* freestanding (110)-oriented film of rocksalt MgO (Fm-3m, 10 cation layers thick), 1:1 replacement of oxygen by NH, 2 per side in a 50 Å² (2×2) cell: r²SCAN+rVV10 (remark: not checked against measurements; sensitive to the arrangement of H) magnitude of the difference between its faces' vacuum levels 0.21 eV, change in ionisation energy from the bare film (from the bulk band edge, mean of both faces) 0.17 eV
* pristine (0001) facet of Co, ordered monolayer of the sulfonic acid C12H26O3S (R-SO3H → RSO3* + ½ H2, R = dodecyl), Γ = 3.17 molecules nm⁻², 1/cell: r²SCAN+rVV10 on rev-vdW-DF2 geometries (remark: not checked against measurements) reaction energy per molecule (from the uncoated surface and the gas, negative if favourable) -2.22 eV, work function of the uncoated surface 5.11 eV
* LaF₃(0001), reaction La(OH)* + 2 F* → La vacancy + LaF2(OH)(g) at a top La atom (originally bonded to 9 F), periodic surface cell, 1.33 nm² in area: r²SCAN+rVV10 (remark: not checked against measurements) desorption energy of the etch product 6.39 eV
* clean (110) surface of tungsten, bis(cyclopentadienyl)dimethylhafnium adsorbed, 1.13 nm² of surface per supercell: r²SCAN+rVV10 (remark: the adsorbed molecule has a nearly broken bond) shortest distance from the molecule's Hf to the surface's W 2.83 Å, shortest distance from the molecule's C to the surface's W 2.25 Å, elongation of the molecule's most stretched Hf-C bond on adsorption 99 %, net Bader charge of the adsorbed molecule -1.63 e
* gaseous WF5(SH), name: pentafluoro(sulfanyl)tungsten: ωB97M-V//ωB97X-D3(BJ) W 5d share of the extra electron's orbital in the relaxed anion 68 %, F 2p share of the extra electron's orbital in the relaxed anion 22 %, share of the extra electron's orbital in the relaxed anion that lies outside the free atoms' occupied shells 6 %, root-mean-square radius of the extra electron's orbital in the relaxed anion 1.4 Å
* Al on Si's site in a stack of amorphous SiO₂ between TiN(001) electrodes with 1.7 more O per nm², interface 1, 2.1 Å from the electrode's outermost plane, site bonded to 1 N and 3 O, 8.6×10¹³ /cm²: r²SCAN (remark: one site in one model) number of Bader electrons that the electrode gains from the defect -0.57, length of the Al atom's shortest bond, to O 1.71 Å, Bader charge of the Al atom 2.56 e
* hexagonal osmium (Os) [P6₃/mmc], substrate-free layer, 1.9 nm thick, parallel to the (101̄0) plane, conduction along [12̄10] at 300 K, 16 layers of atoms, each face ending in Os and cut 0.79 Å above the layer beneath: RPBE on rescaled r²SCAN geometries (remark: not checked against measurements; functionals differ widely on its moments) ballistic conductance per width (Fermi level shifted by -0.2 eV) 27.1 G₀/nm, ballistic conductance per width (Fermi level shifted by -0.1 eV) 28.6 G₀/nm, ballistic conductance per width (Fermi level shifted by +0.1 eV) 28.2 G₀/nm, ballistic conductance per width (Fermi level shifted by +0.2 eV) 29.5 G₀/nm
* H/Ge(110) (H-capped everywhere but the reacting site), band of the Ge-H stretch of GeH bonded to three Ge (2 modes per cell) at the reacting site before the step SiH3* → SiH* + H2(g) (at two bonded surface atoms (Ge-SiH3 and Ge-H)), computational cell 1.4 nm² in area: PBEsol harmonic wavenumber (intensity-weighted mean) 1990 cm-1